DFT results

[ωB97M-V/C-PCM//B3LYP-D4 with no outer waters] binding equilibrium C6H5O7³⁻ + [Sn(H2O)5]²⁺ ⇄ [Sn(C6H5O7)(H2O)]⁻ + 4 H2O (aqueous), ligand, in any protonation state: citrate (remark: the same calculation in ωB97M-V/SMD missed its lab check): base-10 logarithm of the binding constant K at 25 °C = 43.9
[r2SCAN-D4/SMD//B3LYP-D4 with no outer waters] aqueous complexation of the [Y(HO2)2(H2O)5]⁺ cation by the HO2⁻ anion to produce [Y(HO2)3(H2O)3] + 2 H2O, ligand, in any protonation state: peroxide (remark: the same calculation in ωB97M-V/SMD missed its lab check; the method's mean absolute error on like measurements is 8.8 log units): base-10 logarithm of the binding constant K at 25 °C = 13.1